Simulation summary

Within DFT-r2SCAN, S<sub>i</sub> in Ni<sub>5</sub>Ge<sub>3</sub> (C2/c, #15) is found to have a ΔV<sub>rel</sub>(S_i) of 19.1 Å^3 and a change in total magnetization of the cell upon insertion of one S atom of 0.00 μB.

S<sub>i</sub> in CaGdO<sub>2</sub> (R-3m, #166) was studied in DFT-r2SCAN (remark: with one O atom pushed out of its site), where its ΔV<sub>rel</sub>(S_i) equals 34.1 Å^3.

Within DFT-r2SCAN, S<sub>i</sub> in Mg<sub>3</sub>Si<sub>2</sub> (P4/mbm, #127) is found to have a ΔV<sub>rel</sub>(S_i) of 19.4 Å^3 and a change in total magnetization of the cell upon insertion of one S atom of 0.00 μB.

Within DFT-r2SCAN, S<sub>i</sub> in Zr<sub>2</sub>Ta<sub>2</sub>C<sub>3</sub> (C2/m, #12) (remark: with one C atom pushed out of its site) is found to have a ΔV<sub>rel</sub>(S_i) of 9.0 Å^3.

Within DFT-r2SCAN, S<sub>i</sub> in B20 CoSi is found to have a ΔV<sub>rel</sub>(S_i) of 23.5 Å^3 and a change in total magnetization of the cell upon insertion of one S atom of 0.00 μB.

Within DFT-r2SCAN, S<sub>i</sub> in ScZr<sub>3</sub>N<sub>4</sub> (Pm-3m, #221) (remark: with one N atom pushed out of its site) is found to have a ΔV<sub>rel</sub>(S_i) of 23.4 Å^3.

S<sub>i</sub> in Ni<sub>2</sub>Si<sub>3</sub> (P6<sub>3</sub>/mmc, #194) was studied in DFT-r2SCAN (remark: with one Si atom pushed out of its site), where its ΔV<sub>rel</sub>(S_i) equals 17.4 Å^3.

S<sub>i</sub> in Zr<sub>7</sub>O<sub>8</sub>N<sub>4</sub> (P1, #1) was studied in DFT-r2SCAN, where its ΔV<sub>rel</sub>(S_i) equals 14.8 Å^3 and its change in total magnetization of the cell upon insertion of one S atom equals 0.00 μB.

S<sub>i</sub> in Ca<sub>2</sub>Ga<sub>3</sub> (Fdd2, #43) was studied in DFT-r2SCAN, where its ΔV<sub>rel</sub>(S_i) equals 29.4 Å^3 and its change in total magnetization of the cell upon insertion of one S atom equals 0.00 μB.

S<sub>i</sub> in Nb<sub>3</sub>B<sub>2</sub> (P4/mbm, #127) was studied in DFT-r2SCAN (remark: with one B atom pushed out of its site), where its ΔV<sub>rel</sub>(S_i) equals 16.8 Å^3.

Within DFT-r2SCAN, S<sub>i</sub> in V<sub>3</sub>N<sub>2</sub> (R-3c, #167) (remark: with one N atom pushed out of its site) is found to have a ΔV<sub>rel</sub>(S_i) of 14.8 Å^3.

S<sub>i</sub> in Mg<sub>2</sub>C<sub>3</sub> (C2/m, #12) was studied in DFT-r2SCAN, where its ΔV<sub>rel</sub>(S_i) equals 31.5 Å^3 and its change in total magnetization of the cell upon insertion of one S atom equals 0.00 μB.

Within DFT-r2SCAN, S<sub>i</sub> in Al<sub>3</sub>O<sub>3</sub>N (R-3m, #166) is found to have a ΔV<sub>rel</sub>(S_i) of 21.0 Å^3 and a change in total magnetization of the cell upon insertion of one S atom of 0.00 μB.